Q: What does hybrid DFT (HSE06) give for the (Vac<sub>B</sub>–Vac<sub>N</sub>) defect complex in c-boron nitride (charge -1, spin 1/2, about Cs symmetry, nucleus: B with 4 N at 1.51 to 1.59 Å, 1.51 Å from the atom with the most spin)?
A: The quadrupole coupling eQVzz/h of ¹¹B is 0.48 MHz, the field-gradient asymmetry η is 0.64, the net spin on the atom (in its Voronoi cell) is -0.008 electrons, the net s spin on the atom (in its PAW sphere) is -0.004 electrons and the net p spin on the atom (in its PAW sphere) is -0.013 electrons.